DFT results

a-SiO2 with 4.1 surface OH sites per nm², band of the Si-O stretch of O bonded to Ru and Si (the higher in wavenumber of 2 such; one mode per cell) at the reacting site after the step O-H* + O-Ru(C5H5)* → (O)2Ru* + CpH (earlier: RuCp2 binds at O-H and loses Cp as CpH), 1.5 nm² per periodic cell
functional: PBEsol
remark: not checked against measurements; one small patch, and a learned potential made the glass; the product may have lower forms
IR band intensity per simulation cell (electric field along the surface normal): 120 km/mol